When an O vacancy near the interface of monoclinic HfO2 with its (001) face on amorphous SiO2 (6.0 Å into the amorphous SiO2 from interface 1, total charge 0, reaction: Si-Si + NH3 → Si-NH2 + H-Si) is calculated with r2SCAN (remark: one path at one site in one model; only H's modes are counted; not checked against measurements), the zero-point energy contribution to the forward reaction barrier for hydrogen (¹H) is -0.146 eV, the zero-point energy of the transition state minus that of the reactant state, with deuterium is -0.103 eV, the zero-point contribution to the barrier of the back reaction with hydrogen is -0.060 eV, the zero-point vibrational energy correction to the reverse activation barrier, deuterium isotope is -0.043 eV, the zero-point energy correction to the reaction energy, with hydrogen is -0.085 eV and the change in reaction energy due to zero-point energy, deuterated is -0.060 eV. We ran r2SCAN on a Ge dangling bond (backed by two Si and one Ge) near the interface of SiO2 on relaxed Si0.5Ge0.5(001) (0.9 Å into the Si0.5Ge0.5 from interface 1, total charge 0, reaction: Ge-H + H′2 → Ge-H′ + HH′) (remark: one path at one site in one model; HSE06 and r2SCAN have different tops; only H's modes are counted; the same calculation in HSE06 missed its lab check) and found that its zero-point energy contribution to the forward reaction barrier for hydrogen (¹H) is -0.013 eV, its zero-point energy of the transition state minus that of the reactant state, with deuterium is -0.009 eV, its zero-point contribution to the barrier of the back reaction with hydrogen is -0.013 eV, its zero-point vibrational energy correction to the reverse activation barrier, deuterium isotope is -0.009 eV, its zero-point energy correction to the reaction energy, with hydrogen is 0.000 eV and its change in reaction energy due to zero-point energy, deuterated is 0.000 eV.